{"formula": "CuAu-I ordered InGaAs2", "case": "Ir_Ga defect, an ordered alloy, in its lowest form at each charge", "xc": "HSE06", "remark": "not checked against measurements", "lowest diagonal component of the elastic dipole tensor in its principal axes, for charge state +1 and a Fermi level at the valence band edge (positive if it swells the crystal) [eV]": -4.4, "elastic dipole P_mid (intermediate eigenvalue, positive for outward expansion of the crystal), charge +1, E_F = VBM [eV]": -2.5, "elastic dipole tensor, max. principal value (q = +1, E_F at VBM, > 0 for expansion) [eV]": 3.5}
{"formula": "hafnium zirconate (HfZrO4)", "sg": "Pc", "case": "Y_Zr-Y_Hf complex, an ordered alloy, in its lowest form at each charge", "xc": "HSE06", "remark": "not checked against measurements", "lowest eigenvalue of the elastic dipole tensor in charge state 0 (positive for lattice expansion) [eV]": 13.8, "middle principal value of the elastic dipole tensor P_ij at q = 0 (positive = expands the crystal) [eV]": 28.0, "maximum eigenvalue of the elastic dipole tensor P_ij for q = 0 (positive = expansive) [eV]": 31.5}
{"formula": "diamond cubic elemental silicon", "case": "S_Si-As_Si complex, in its lowest form at each charge", "xc": "HSE06", "lowest eigenvalue of the elastic dipole tensor in charge state 0 (positive for lattice expansion) [eV]": -2.6, "middle principal value of the elastic dipole tensor P_ij at q = 0 (positive = expands the crystal) [eV]": -2.6, "maximum eigenvalue of the elastic dipole tensor P_ij for q = 0 (positive = expansive) [eV]": 9.1}
{"formula": "rhombohedral LaAlO3", "sg": "R-3c", "case": "F on O's site next to a vacancy of O, in the lowest form on its migration path", "xc": "PBEsol", "remark": "rough, as the host's stress is far from linear; the pair may not be bound; a rival form or path lies close; not checked against measurements", "lowest diagonal component of the elastic dipole tensor in its principal axes, for charge state +3 and a Fermi level at the valence band edge (positive if it swells the crystal) [eV]": -0.4, "elastic dipole P_mid (intermediate eigenvalue, positive for outward expansion of the crystal), charge +3, E_F = VBM [eV]": 2.5, "elastic dipole tensor, max. principal value (q = +3, E_F at VBM, > 0 for expansion) [eV]": 5.5}
{"formula": "hexagonal gallium mononitride", "case": "Ca_Ga-Ca_Ga complex, in its lowest form at each charge", "xc": "HSE06", "remark": "not checked against measurements", "lowest diagonal component of the elastic dipole tensor in its principal axes, for charge state -1 and a Fermi level at the valence band edge (positive if it swells the crystal) [eV]": 21.9, "elastic dipole P_mid (intermediate eigenvalue, positive for outward expansion of the crystal), charge -1, E_F = VBM [eV]": 30.5, "elastic dipole tensor, max. principal value (q = -1, E_F at VBM, > 0 for expansion) [eV]": 30.7}
{"formula": "α-quartz silicon(IV) oxide", "sg": "P3_221", "case": "Mg_Si-F_O complex, in its lowest form at each charge", "xc": "r²SCAN", "remark": "not checked against measurements", "lowest diagonal component of the elastic dipole tensor in its principal axes, for charge state -1 and a Fermi level at the valence band edge (positive if it swells the crystal) [eV]": 1.2, "elastic dipole P_mid (intermediate eigenvalue, positive for outward expansion of the crystal), charge -1, E_F = VBM [eV]": 2.6, "elastic dipole tensor, max. principal value (q = -1, E_F at VBM, > 0 for expansion) [eV]": 7.8}
{"formula": "ZB gallium monoarsenide", "case": "Se_As-Be_Ga complex, in its lowest form at each charge", "xc": "HSE06", "lowest eigenvalue of the elastic dipole tensor in charge state 0 (positive for lattice expansion) [eV]": -5.0, "middle principal value of the elastic dipole tensor P_ij at q = 0 (positive = expands the crystal) [eV]": -5.0, "maximum eigenvalue of the elastic dipole tensor P_ij for q = 0 (positive = expansive) [eV]": -4.7}
{"formula": "4H-carborundum", "sg": "P6_3mc", "case": "O_i-Si_C complex, in its lowest form at each charge", "xc": "DD-r²SCAN", "remark": "not checked against measurements", "lowest eigenvalue of the elastic dipole tensor in charge state 0 (positive for lattice expansion) [eV]": 27.6, "middle principal value of the elastic dipole tensor P_ij at q = 0 (positive = expands the crystal) [eV]": 28.4, "maximum eigenvalue of the elastic dipole tensor P_ij for q = 0 (positive = expansive) [eV]": 44.5}
{"formula": "baddeleyite (zirconium(IV) oxide)", "case": "Ge_Zr-Ca_Zr complex, in its lowest form at each charge", "xc": "DD-r²SCAN", "remark": "the pair may not be bound; not checked against measurements", "lowest diagonal component of the elastic dipole tensor in its principal axes, for charge state -4 and a Fermi level at the valence band edge (positive if it swells the crystal) [eV]": 16.8, "elastic dipole P_mid (intermediate eigenvalue, positive for outward expansion of the crystal), charge -4, E_F = VBM [eV]": 21.0, "elastic dipole tensor, max. principal value (q = -4, E_F at VBM, > 0 for expansion) [eV]": 38.3}
{"formula": "bixbyite yttrium sesquioxide", "case": "Si_Y-Al_Y complex, in its lowest form at each charge", "xc": "DD-r²SCAN", "remark": "not checked against measurements", "lowest diagonal component of the elastic dipole tensor in its principal axes, for charge state +1 and a Fermi level at the valence band edge (positive if it swells the crystal) [eV]": -32.6, "elastic dipole P_mid (intermediate eigenvalue, positive for outward expansion of the crystal), charge +1, E_F = VBM [eV]": -28.0, "elastic dipole tensor, max. principal value (q = +1, E_F at VBM, > 0 for expansion) [eV]": -16.1}
{"formula": "theta-aluminum(III) oxide", "case": "Va_O-N_O complex, in the lowest form on its migration path", "xc": "DD-r²SCAN", "remark": "a rival form or path lies close; not checked against measurements", "lowest diagonal component of the elastic dipole tensor in its principal axes, for charge state -1 and a Fermi level at the valence band edge (positive if it swells the crystal) [eV]": -2.1, "elastic dipole P_mid (intermediate eigenvalue, positive for outward expansion of the crystal), charge -1, E_F = VBM [eV]": 2.4, "elastic dipole tensor, max. principal value (q = -1, E_F at VBM, > 0 for expansion) [eV]": 5.4}
{"formula": "rutile SnO2", "sg": "P42/mnm", "case": "Ga on Sn's site next to In on Sn's site, in its lowest form at each charge", "xc": "r²SCAN", "remark": "the supercell may bias an open shell's anisotropy; not checked against measurements", "lowest diagonal component of the elastic dipole tensor in its principal axes, for charge state -1 and a Fermi level at the valence band edge (positive if it swells the crystal) [eV]": -1.5, "elastic dipole P_mid (intermediate eigenvalue, positive for outward expansion of the crystal), charge -1, E_F = VBM [eV]": 0.4, "elastic dipole tensor, max. principal value (q = -1, E_F at VBM, > 0 for expansion) [eV]": 1.4}
{"formula": "disilicon dinitride oxide (Si2N2O)", "sg": "Cmc2_1", "case": "O_N-Al_Si complex, in its lowest form at each charge", "xc": "r²SCAN", "remark": "not checked against measurements", "lowest eigenvalue of the elastic dipole tensor in charge state 0 (positive for lattice expansion) [eV]": 0.1, "middle principal value of the elastic dipole tensor P_ij at q = 0 (positive = expands the crystal) [eV]": 2.7, "maximum eigenvalue of the elastic dipole tensor P_ij for q = 0 (positive = expansive) [eV]": 5.5}
{"formula": "zircon-type hafnium(IV) silicate", "case": "Va_O-Ti_Hf complex, in its lowest form at each charge", "xc": "DD-r²SCAN", "remark": "not checked against measurements", "lowest eigenvalue of the elastic dipole tensor in charge state 0 (positive for lattice expansion) [eV]": -18.7, "middle principal value of the elastic dipole tensor P_ij at q = 0 (positive = expands the crystal) [eV]": -14.0, "maximum eigenvalue of the elastic dipole tensor P_ij for q = 0 (positive = expansive) [eV]": -13.5}
{"formula": "wurtzite aluminium nitride", "sg": "P6_3mc", "case": "Zn_Al-Ti_Al complex, in its lowest form at each charge", "xc": "HSE06", "remark": "not checked against measurements", "lowest eigenvalue of the elastic dipole tensor in charge state 0 (positive for lattice expansion) [eV]": 6.2, "middle principal value of the elastic dipole tensor P_ij at q = 0 (positive = expands the crystal) [eV]": 9.5, "maximum eigenvalue of the elastic dipole tensor P_ij for q = 0 (positive = expansive) [eV]": 9.7}
{"formula": "o-hafnium(IV) oxide", "sg": "Pca2_1", "case": "Sr_Hf-C_O complex, in its lowest form at each charge", "xc": "HSE06", "remark": "not checked against measurements", "lowest eigenvalue of the elastic dipole tensor in charge state 0 (positive for lattice expansion) [eV]": 13.2, "middle principal value of the elastic dipole tensor P_ij at q = 0 (positive = expands the crystal) [eV]": 18.0, "maximum eigenvalue of the elastic dipole tensor P_ij for q = 0 (positive = expansive) [eV]": 27.4}
{"formula": "α-beryllium monoxide", "case": "B_i defect, in the lowest form on its migration path", "xc": "HSE06", "remark": "depends on the cell's size; not checked against measurements", "lowest diagonal component of the elastic dipole tensor in its principal axes, for charge state +3 and a Fermi level at the valence band edge (positive if it swells the crystal) [eV]": 0.2, "elastic dipole P_mid (intermediate eigenvalue, positive for outward expansion of the crystal), charge +3, E_F = VBM [eV]": 3.9, "elastic dipole tensor, max. principal value (q = +3, E_F at VBM, > 0 for expansion) [eV]": 21.1}
{"formula": "diamond-cubic germanium", "case": "Bi_Ge-As_Ge complex, in its lowest form at each charge", "xc": "r²SCAN", "remark": "the pair may not be bound", "lowest diagonal component of the elastic dipole tensor in its principal axes, for charge state +2 and a Fermi level at the valence band edge (positive if it swells the crystal) [eV]": 9.5, "elastic dipole P_mid (intermediate eigenvalue, positive for outward expansion of the crystal), charge +2, E_F = VBM [eV]": 10.1, "elastic dipole tensor, max. principal value (q = +2, E_F at VBM, > 0 for expansion) [eV]": 10.1}
{"formula": "zinc-blende GaP", "sg": "F-43m", "case": "Cd on Ga's site next to Cd on Ga's site, in its lowest form at each charge", "xc": "HSE06", "remark": "the pair may not be bound; not checked against measurements", "lowest diagonal component of the elastic dipole tensor in its principal axes, for charge state -2 and a Fermi level at the valence band edge (positive if it swells the crystal) [eV]": 9.5, "elastic dipole P_mid (intermediate eigenvalue, positive for outward expansion of the crystal), charge -2, E_F = VBM [eV]": 10.1, "elastic dipole tensor, max. principal value (q = -2, E_F at VBM, > 0 for expansion) [eV]": 10.7}
{"formula": "boron nitride (BN)", "sg": "F-43m", "case": "Cr_i defect, in the lowest form on its migration path", "xc": "r²SCAN", "remark": "not checked against measurements", "lowest eigenvalue of the elastic dipole tensor in charge state 0 (positive for lattice expansion) [eV]": 23.8, "middle principal value of the elastic dipole tensor P_ij at q = 0 (positive = expands the crystal) [eV]": 39.5, "maximum eigenvalue of the elastic dipole tensor P_ij for q = 0 (positive = expansive) [eV]": 62.2}
{"formula": "zirconium(IV) silicate (ZrSiO4)", "sg": "I4_1/amd", "case": "K_i defect, in the lowest form on its migration path", "xc": "r²SCAN", "remark": "not checked against measurements", "lowest diagonal component of the elastic dipole tensor in its principal axes, for charge state +1 and a Fermi level at the valence band edge (positive if it swells the crystal) [eV]": 7.8, "elastic dipole P_mid (intermediate eigenvalue, positive for outward expansion of the crystal), charge +1, E_F = VBM [eV]": 24.9, "elastic dipole tensor, max. principal value (q = +1, E_F at VBM, > 0 for expansion) [eV]": 26.4}